Ag2 Hg1 S2 Se2 Sn1 in Amm2, orthorhombic | TM (remark: doubtful: the cells may differ in a second way, such as a distortion that only some of them made, so their differences needn't come from the stated change) | ΔE relative to the Fmm2 configuration -2.863 meV per atom
As1 Ba2 Bi1 Li2 in Ama2, orthorhombic | TPSS (remark: doubtful: it includes the strain energy of another functional's geometry) | formation energy -1.0 eV atom⁻¹